- ordered Hg0.75Zn0.25Te (space group Amm2): DFT-HSE06 calculated minimum direct energy gap 0.371 eV
- CuHg2InTeS3 (space group P1): DFT-HSE06 calculated minimum direct energy gap 0.659 eV, m_h* (harmonic average over directions) 0.205 mₑ